Formula & System & Theory & Remark & E_B(Zn 2p3/2) − E_B(substrate Zn 2p3/2) [eV] & Initial-state term of ΔE_B(Zn 2p3/2) relative to the substrate line [eV] & Relaxation contribution to the Zn 2p3/2 chemical shift with respect to the substrate peak [eV] \\
\hline
InGaZnO4 (amorphous, bare surface) & surface Zn atom (bonded to 3 O, and to N of the adsorbate; 1.6 Å below the adsorbate-free surface's top heavy atom) beside intact adsorbed pyridine, surface coverage 0.86 nm⁻² & r2SCAN ΔSCF on r2SCAN+rVV10 geometries & its lab check passed, but had no case like this; one small patch, and a learned potential made the glass & 0.17 & 0.17 & 0.00 \\